formula	system	functional	remark	result
rutile polymorph of TiO$_{2}$	epitaxial (100) film with 25% of the coherent strain on WO$_{2}$, space group C2	PBEsol	not checked against measurements; its symmetry isn't settled	strain energy relative to the stress-free cell 9.8 meV per formula unit; mean in-plane stress (positive if tensile) -1.9 GPa; strain imposed on the film's plane through the basal lattice constant (positive if tensile) 1.62 %; strain imposed on the film's plane through lattice constant c (positive if tensile) -1.45 %
NaCl-type MgO with 2 Be substituted for Mg per 16 formula units	one quasi-random cell, (111) film at 0% biaxial strain, space group Cm	LDA	not checked against measurements	strain energy relative to the stress-free cell 0.0 meV per formula unit; mean in-plane stress (positive if tensile) 0.0 GPa
rutile polymorph of TiO$_{2}$	biaxially strained (111) film, ε = +0.5%, space group C2	PBEsol	not checked against measurements; its symmetry isn't settled	strain energy relative to the stress-free cell 1.8 meV per formula unit; mean in-plane stress (positive if tensile) 1.8 GPa
perovskite-phase SrTiO$_{3}$ with Ba occupying 4 of the Sr sites in 8 formula units	one quasi-random cell, (001) film at -2% biaxial strain, space group P42mc	r²SCAN+rVV10	not checked against measurements; for one orientation of the dopants	strain energy relative to the stress-free cell 31.1 meV per formula unit; mean in-plane stress (positive if tensile) -5.0 GPa
perovskite BaTiO3	(001) film at -3% biaxial strain, space group P4mm	LDA	not checked against measurements	strain energy relative to the stress-free cell 89.3 meV per formula unit; mean in-plane stress (positive if tensile) -8.9 GPa
perovskite-phase SrTiO$_{3}$ with Ba occupying 1 of the Sr sites in 4 formula units	Pm phase under (001) epitaxial strain of +3%	PBEsol	not checked against measurements; for one orientation of the dopants	strain energy relative to the stress-free cell 61.0 meV per formula unit; mean in-plane stress (positive if tensile) 5.0 GPa
Ruddlesden-Popper Sr4Ti3O10	(001) film clamped to the lattice of SrVO3, space group Cmce	r²SCAN+rVV10	not checked against measurements	strain energy relative to the stress-free cell 160.8 meV per formula unit; mean in-plane stress (positive if tensile) -6.4 GPa; imposed biaxial strain (positive if tensile) -1.93 %
perovskite phase of BaZrO$_{3}$	pseudomorphic (111) layer, equibiaxial strain 0%, crystal symmetry P$\bar{1}$	PBEsol	not checked against measurements; its symmetry isn't settled	strain energy relative to the stress-free cell 0.1 meV per formula unit; mean in-plane stress (positive if tensile) 0.1 GPa
perovskite GdScO3	(001) film at -1% biaxial strain, space group P21/m	LDA	not checked against measurements	strain energy relative to the stress-free cell 12.0 meV per formula unit; mean in-plane stress (positive if tensile) -3.2 GPa
rutile polymorph of TiO$_{2}$	P42/mnm phase, (001) film under 25% of the coherent epitaxial strain for SnO$_{2}$	LDA	not checked against measurements	strain energy relative to the stress-free cell 6.9 meV per formula unit; mean in-plane stress (positive if tensile) 3.7 GPa; imposed biaxial strain (positive if tensile) 0.95 %
rutile TiO2	(100) film clamped to the lattice of MoO2, space group C2	LDA	not checked against measurements; one mode may be slightly unstable	strain energy relative to the stress-free cell 151.8 meV per formula unit; mean in-plane stress (positive if tensile) -9.2 GPa; strain imposed on the film's plane through the basal lattice constant (positive if tensile) 5.77 %; strain imposed on the film's plane through lattice constant c (positive if tensile) -5.52 %
rutile cell of 16 TiO$_{2}$ formula units with 2 Ti replaced with Al and 1 O atom removed	lowest-energy configuration found, (100) film under +1% biaxial strain, space group P1	LDA	not checked against measurements; the rutile cell can't hold a distortion that may lower it	strain energy relative to the stress-free cell 6.1 meV per formula unit; mean in-plane stress (positive if tensile) 3.2 GPa
rutile cell of 8 TiO$_{2}$ formula units with 2 Ti replaced with La and 1 O atom removed	lowest-energy configuration found, (001) film under 0% biaxial strain, space group P1	LDA	not checked against measurements; the rutile cell is partly reconstructed	strain energy relative to the stress-free cell 0.0 meV per formula unit; mean in-plane stress (positive if tensile) 0.0 GPa
Ruddlesden-Popper phase Sr$_{3}$Hf$_{2}$O$_{7}$	pseudomorphic (001) layer, equibiaxial strain -2%, crystal symmetry C2/c	PBEsol	not checked against measurements	strain energy relative to the stress-free cell 90.5 meV per formula unit; mean in-plane stress (positive if tensile) -3.2 GPa
8-formula-unit anatase TiO$_{2}$ supercell with 1 Si substituted for Ti	pseudomorphic (101) layer, equibiaxial strain 0%, crystal symmetry P$\bar{4}$2m	PBEsol	not checked against measurements	strain energy relative to the stress-free cell 0.0 meV per formula unit; mean in-plane stress (positive if tensile) 0.0 GPa
perovskite SrTiO3 with 3 Ba for Sr in 4 formula units	lowest arrangement found, (001) film at 0% biaxial strain, space group Pm	PBEsol	not checked against measurements; for one orientation of the dopants	strain energy relative to the stress-free cell 0.1 meV per formula unit; mean in-plane stress (positive if tensile) -0.1 GPa
rutile TiO2 with 2 Al for Ti and 1 O vacancy in 8 formula units	lowest arrangement found, (110) film clamped to the lattice of IrO2, space group Cm	LDA	not checked against measurements	strain energy relative to the stress-free cell 131.4 meV per formula unit; mean in-plane stress (positive if tensile) 9.9 GPa; strain imposed on the film's plane through the basal lattice constant (positive if tensile) -1.42 %; strain imposed on the film's plane through lattice constant c (positive if tensile) 7.26 %
rutile TiO$_{2}$ with 1 Ti replaced by Al and 1 O by F in a supercell of 8 formula units	lowest-energy configuration found, (101) film coherently strained to MoO$_{2}$, space group P1	PBEsol	not checked against measurements; for one orientation of the dopants	strain energy relative to the stress-free cell 91.1 meV per formula unit; mean in-plane stress (positive if tensile) 9.4 GPa; strain imposed on the film's plane through the basal lattice constant (positive if tensile) 5.74 %; strain imposed on the film's plane through lattice constant c (positive if tensile) -5.50 %
Ruddlesden-Popper phase Sr$_{5}$Ti$_{4}$O$_{13}$	(001) film at -1% biaxial strain, space group Ccce	LDA	not checked against measurements	strain energy relative to the stress-free cell 55.1 meV per formula unit; mean in-plane stress (positive if tensile) -3.4 GPa
perovskite-phase SrTiO$_{3}$ with Hf occupying 1 of the Ti sites in 4 formula units	biaxially strained (001) film, ε = +3%, space group P2	LDA	not checked against measurements; for one orientation of the dopants; its symmetry isn't settled	strain energy relative to the stress-free cell 94.8 meV per formula unit; mean in-plane stress (positive if tensile) 6.7 GPa
perovskite-phase SrTiO$_{3}$ with Hf occupying 1 of the Ti sites in 4 formula units	P1 phase, epitaxially strained in the (110) plane to match SrRuO$_{3}$	LDA	not checked against measurements; for one orientation of the dopants	strain energy relative to the stress-free cell 20.9 meV per formula unit; mean in-plane stress (positive if tensile) -3.9 GPa; imposed biaxial strain (positive if tensile) -0.99 %
perovskite SrTiO3	(110) film clamped to the lattice of SrVO3, space group Imm2	r²SCAN+rVV10	not checked against measurements	strain energy relative to the stress-free cell 52.9 meV per formula unit; mean in-plane stress (positive if tensile) -7.7 GPa; imposed biaxial strain (positive if tensile) -2.03 %
perovskite phase of SrTiO$_{3}$	(110) film at -3% biaxial strain, space group Imm2	r²SCAN+rVV10	not checked against measurements	strain energy relative to the stress-free cell 122.1 meV per formula unit; mean in-plane stress (positive if tensile) -11.9 GPa
rutile TiO$_{2}$ with 1 Ti replaced by Al and 1 O by F in a supercell of 8 formula units	fully strained (110) epilayer on RuO$_{2}$, lowest-energy configuration sampled, SG Cm	PBEsol	not checked against measurements	strain energy relative to the stress-free cell 84.5 meV per formula unit; mean in-plane stress (positive if tensile) 4.5 GPa; strain imposed on the film's plane through the basal lattice constant (positive if tensile) -2.54 %; strain imposed on the film's plane through lattice constant c (positive if tensile) 5.42 %
rock-salt MgO	(001) film clamped to the lattice of VN, space group I4/mmm	r²SCAN+rVV10	not checked against measurements	strain energy relative to the stress-free cell 22.4 meV per formula unit; mean in-plane stress (positive if tensile) -9.3 GPa; imposed biaxial strain (positive if tensile) -2.19 %
rutile TiO2 with 1 Al for Ti and 1 interstitial H in 8 formula units	lowest arrangement found, (101) film clamped to the lattice of RuO2, space group P1	r²SCAN+rVV10	not checked against measurements; for one orientation of the dopants	strain energy relative to the stress-free cell 11.8 meV per formula unit; mean in-plane stress (positive if tensile) -4.1 GPa; strain imposed on the film's plane through the basal lattice constant (positive if tensile) -2.46 %; strain imposed on the film's plane through lattice constant c (positive if tensile) 5.56 %
perovskite CaTiO3	(001) film at 0% biaxial strain, space group Pnma	LDA	not checked against measurements	strain energy relative to the stress-free cell 0.2 meV per formula unit; mean in-plane stress (positive if tensile) 0.3 GPa
Ruddlesden-Popper phase Sr$_{2}$HfO$_{4}$	pseudomorphic (001) layer, equibiaxial strain 0%, crystal symmetry P42/ncm	r²SCAN+rVV10	not checked against measurements	strain energy relative to the stress-free cell 0.0 meV per formula unit; mean in-plane stress (positive if tensile) 0.0 GPa
perovskite phase of PbTiO$_{3}$	(001) film at 0% biaxial strain, space group Amm2	PBEsol	not checked against measurements	strain energy relative to the stress-free cell 27.7 meV per formula unit; mean in-plane stress (positive if tensile) 0.5 GPa
MgO in the B1 (NaCl) phase	pseudomorphic (111) layer, equibiaxial strain -2%, crystal symmetry R$\bar{3}$m	PBEsol	not checked against measurements	strain energy relative to the stress-free cell 19.4 meV per formula unit; mean in-plane stress (positive if tensile) -8.6 GPa
perovskite phase of SrZrO$_{3}$	(001) film, +2% biaxial epitaxial strain, Pnma	LDA	not checked against measurements	strain energy relative to the stress-free cell 51.5 meV per formula unit; mean in-plane stress (positive if tensile) 6.2 GPa
perovskite phase of LaAlO$_{3}$	Imma phase under -2% (110) epitaxial strain	LDA	not checked against measurements	strain energy relative to the stress-free cell 54.6 meV per formula unit; mean in-plane stress (positive if tensile) -9.2 GPa